First-principles data

RbHg2InTe4 [I222], (010) surface, 13.2 Å film by HISS+SOC -> calculated smallest direct gap 2.567 eV